Computed values

Compound  Space group  Functional  450 nm reflectance [%]  550 nm reflectance [%]  633 nm reflectance [%]  650 nm reflectance [%]
ordered Hg₀.₈Zn₀.₂Te  #160  r2SCAN+rVV10  33  38  39  39
Ti2NbN  R-3m  r²SCAN  51  52  52  53
Ag₃Ga₂Al  #59  r²SCAN  75  73  74  75
LaNi₄Ga₈  #139  r²SCAN  50  53  54  54
Y₂PdPtGa₄  #38  r²SCAN  47  51  55  55
MnCo5  P4/mmm  r²SCAN  55  53  54  55
Li₆Sb₂S₇  #12  r²SCAN  26  23  22  22
Ti₄Ir₅In  #123  r²SCAN  52  48  44  44
Pd₃Pt₃In₂  #47  r²SCAN  61  64  65  65
cubic tin monophosphide  -  r²SCAN  71  69  60  58
YSbTe  #139  r2SCAN+rVV10  39  34  33  35
HfRu₂Zn  #123  r²SCAN  45  35  39  41